With r²SCAN, we obtain for a single Si self-diffusion hop by the vacancy mechanism in titanium disilicide [Cmcm, no. 63] (2.38 Å jump with fractional vector 0, 0.12, 0.5, from the 4c Si site whose nearest neighbor is Si at 2.38 Å to an equivalent one) (remark: not checked against measurements) an energy barrier of 0.27 eV.
Calculations on the reaction RuCp2 → Ru(C5H5)* + C5H5* (dissociative adsorption) on bare Al(111) (1.10 nm² cell) with RPBE//r²SCAN+rVV10 (remark: not checked against measurements) yield an adsorption energy before reaction (negative if bound) of 0.16 eV, a reaction energy (from the separated reactants to the product) of 0.04 eV and a reaction energy (from the separated reactants to the product, at the best site found) of -0.21 eV.
Calculations on the C11b MoSi2(110) / one sheet of graphene / C11b MoSi2(110) junction (listed from the bottom up, matched at 4:13:4 surface cells, strained by up to 1.1%, each crystal's close-packed rows turned from the last one's by 16° then 16°, taking the sheet's zigzag rows) with r²SCAN+rVV10 (remark: the same calculation in r2SCAN missed its lab check; an idealized interface) yield a work of adhesion (between the graphene and the upper MoSi2) of 0.50 J/m².
With r²SCAN, we obtain for a neutral missing Si atom in cobalt disilicide [Fm3̄m, no. 225] (remark: not checked against measurements) a formation energy (against bulk Si) of 2.34 eV.
Calculations on a free-standing (100) film of 6 cation layers cut from polar orthorhombic (Pca21) HfO2 (polar axis c, with 1 × (O replaced by 2 Cl) on each face per 25 Å² cell) with HSE06 on r²SCAN+rVV10 geometries (remark: not checked against measurements; the k-mesh can miss a band edge) yield an electron affinity (from the bulk band edge, mean of both faces) of 3.24 eV.
Calculations on the reaction MoF6 → MoF5* + F* at a full inhibitor layer of acetylacetone (enol) (bound by Hacac → C5H7O2* + ½ H2; 3.4 per nm²) on bare TiN(100) (1.78 nm² cell, gas at 10 Pa) with transition-state theory on optB88-vdW//r²SCAN+rVV10 (remark: not checked against measurements; a product has no bond to the surface, and might desorb; each molecule is taken to wait as the bound ion; from a constrained structure, not a true saddle; its electronic state is in doubt; the adsorbed precursor is ionized, so this holds only at about one per cell; the product can fall back, so it assumes a further step that takes 1 s; the top may be a constrained point on the way into the layer; with estimated vibrations) yield a log10 of the net rate per site in s⁻¹, ignoring competing reactions (250 °C) of -4.7, a log10 of the net rate per site in s⁻¹, ignoring competing reactions (400 °C) of -1.3 and a log10 of the net rate per site in s⁻¹, ignoring competing reactions (550 °C) of 0.2.
With GGA-PBEsol, we obtain for C-doped polar orthorhombic Hf₀.₅Zr₀.₅O₂ (Pca2₁) with C on 6.25% of cation sites (stress-free, one quasi-random Hf15Zr15C2O64 cell, uniform polarization reversal through the tetragonal structure) (remark: not checked against measurements; the tetragonal structure is distorted) a switching barrier of 92.6 meV per formula unit, an energy of the reversed state relative to the start, with the dopants left in place of -2.3 meV per formula unit and a spontaneous polarization (half the charge switched along c) of 50.7 μC/cm².
Calculations on a two-atom system of uncharged Al and Re in free space (lowest electronic state found, relative to the separate atoms) with scalar-relativistic LDA (remark: not checked against measurements) yield an interaction energy (0.6 Å apart) of 762.2 eV, an interaction energy (0.7 Å apart) of 447.2 eV and an interaction energy (0.8 Å apart) of 276.6 eV.
Calculations on the reaction Mo(NMe2)4 → Mo(NMe2)3* + NMe2* (with further changes of bonds; Mo(NMe2)4 = tetrakis(dimethylamido)molybdenum) on hydroxylated monoclinic ZrO2(-111), with 4.5 bridging OH per nm² (1.33 nm² cell) with optB88-vdW//r²SCAN+rVV10 (remark: not checked against measurements; other bonds change too) yield a reaction energy (from the separated reactants to the adsorbed products) of -3.13 eV.
Calculations on an S vacancy near the interface of a-HfO₂ on ML WS₂ (1.5 Å into the monolayer WS2 from interface 1, total charge +1, reaction: H in the S vacancy → the vacancy + H on a nearby anion) with HSE06+D3(BJ) + transition-state theory with a kT/h prefactor (remark: one path at one site in one model; not checked against measurements) yield a log10 of the zero-point-corrected forward rate per second (at 125 °C) of -8.8, a log10 of the zero-point-corrected forward rate per second (at 400 °C) of 0.3, a log10 of the zero-point-corrected reverse rate per second (at 125 °C) of -22.6 and a log10 of the zero-point-corrected reverse rate per second (at 400 °C) of -7.8.
With ωB97M-V//ωB97X-D3(BJ), we obtain for the gas-phase electron-impact dissociative ionization TaCl₃(NH₂) + e⁻ → NH₂⁺ + TaCl₃ + 2e⁻ (remark: not checked against measurements; a ground state's spin is unsure; spin-contaminated) a thermochemical threshold energy at 0 K of 15.12 eV.
Calculations on an O atom (bonded to 3 In and 1 Ga; 2.93 Å from the defect) at an O vacancy holding one H (charge +1; as H on metal; the missing O was bonded to 2 In and 1 Ga; nearest metals Ga at 1.8 Å, In at 2.6 Å, In at 2.6 Å, Ga at 2.9 Å and In at 3.6 Å) in amorphous In-Ga oxide (In:Ga = 3:1) with HSE06 on r²SCAN geometries (remark: such values missed their lab check; a learned potential made the glass) yield a quadrupole coupling C_Q of ¹⁷O of 5.10 MHz.
Calculations on a Si atom (bonded to 3 O at 1.61 to 1.63 Å and 1 N at 1.67 Å; 2.2 Å into the amorphous SiO2 from the Si/SiO2 interface at the channel's upper face) in a stack of HfO₂/SiO₂/Si(001) structure with nitridation of the SiO₂ layer with HSE (remark: one small model of the interface) yield an intrinsic-atomic-orbital (IAO) charge of Si (ground state) of 1.72 e.
With RPBE//rev-vdW-DF2, we obtain for CH₃NH₂_ads → CH₃NH_ads + H_ads on silicon-terminated TaSi₂(101̄2) (remark: not checked against measurements) a reaction energy (each species adsorbed separately) of -0.53 eV.
With HSE, we obtain for Pt on Si's site in alpha-quartz SiO2 [P3221] (remark: spin-orbit coupling matters here, and is left out; less sure for a partly filled d or f shell; the host's gap may be too narrow) a transition level above valence band (-2/-4) of 7.22 eV and a transition level below conduction band (-2/-4) of 0.60 eV.
Calculations on gaseous BCl(AsH3) (name: (arsine)chloroboron) with ωB97M-V//ωB97X-D3(BJ) yield a B 2s share of the orbital emptied by vertical ionization of 38 %, a As 4p share of the orbital emptied by vertical ionization of 23 %, a B 2p share of the orbital emptied by vertical ionization of 15 %, a As 4s share of the orbital emptied by vertical ionization of 8 %, a H 1s share of the orbital emptied by vertical ionization of 7 % and a Cl 3p share of the orbital emptied by vertical ionization of 7 %.
With r²SCAN, we obtain for GaN (wurtzite), Zn content 8.33% and Ti content 8.33% of cation sites (stress-free, one quasi-random Ga40Zn4Ti4N48 cell) (remark: not checked against measurements) an electromechanical coupling kt² of 1.7 %.
Calculations on CH4 adsorbed on hydroxylated bixbyite Y2O3(111), with 3.1 bridging OH per nm² (coverage 0.52 per nm², intact) with HSE06-D3//r²SCAN+rVV10 (remark: not checked against measurements) yield an adsorption energy (negative if bound) of -0.34 eV.
Calculations on the gas-phase dissociative ionization e⁻ + PtMe3(OH) → PtMe3 + OH⁺ + 2 e⁻ with B2GP-PLYP-D3(BJ)//ωB97X-D3(BJ) (remark: not checked against measurements) yield a thermochemical threshold energy at 0 K of 16.09 eV.
With r²SCAN, we obtain for an O atom (neighbours Zn at 1.89 Å (which has 3 O), Ga at 1.92 Å (4 O), Ga at 2.13 Å (5 O), In at 2.22 Å (5 O); 1.81 Å from the defect) at an O vacancy (charge +2; the missing O was bonded to 1 In, 1 Ga and 2 Zn; nearest metals Zn at 2.0 Å, Ga at 2.1 Å, Zn at 2.1 Å, In at 2.9 Å and Zn at 3.1 Å) in amorphous InGaZnO4 of low density (4.75 g/cm³) (remark: such values missed their lab check; a learned potential made the glass) a quadrupole coupling C_Q of ¹⁷O of -1.93 MHz and a field-gradient asymmetry η of 0.82.
Calculations on Pd(OAc)(g) dissociating to Pd(g) and OAc(g) with ωB97M-V//ωB97X-D3(BJ) (remark: not checked against measurements) yield a bond dissociation energy at 0 K of 2.80 eV.
Calculations on anatase TiO2 with 1 La for Ti and 1 Ta for Ti in 16 formula units (lowest arrangement found, stress-free, space group C2, the ideal anatase cell's axes a ≤ b) with LDA (remark: the same calculation in r2SCAN+rVV10 missed its lab check; the cell is polar, so this may be a frozen ferroelectric's response) yield a soft-mode frequency along a of 248 cm-1, a soft-mode frequency along b of 248 cm-1, a soft-mode frequency along c of 329 cm-1, a soft-mode share of the ionic permittivity along a of 0.13, a soft-mode share of the ionic permittivity along b of 0.13 and a soft-mode share of the ionic permittivity along c of 0.19.
With rev-vdW-DF2, we obtain for GeCl₄(cr) (molecular crystal, space group P21/c, 4 formula units per primitive cell) a mean Ge-Cl bond length of 2.135 Å, a shortest intermolecular Ge-Cl contact of 4.01 Å and a shortest intermolecular Cl-Cl contact of 3.68 Å.
With LAK on r²SCAN geometries, we obtain for an O atom (bonded to 1 In, 1 Ga and 2 Zn; 2.45 Å from the defect) at an O vacancy holding one H (charge -1; as H on metal; the missing O was bonded to 3 Ga and 1 Zn; nearest metals Ga at 2.0 Å, Ga at 2.2 Å, Ga at 2.4 Å, Zn at 2.4 Å and Ga at 3.0 Å) in amorphous In-Ga-Zn oxide (In:Ga:Zn = 1:3:2) (remark: such values missed their lab check; a learned potential made the glass; it may ionize in a larger cell; metals trap two of the electrons, and in HSE06 such forms are almost never as stable as charge +1; includes a lasting rearrangement of the glass) a quadrupole coupling C_Q of ¹⁷O of 1.30 MHz.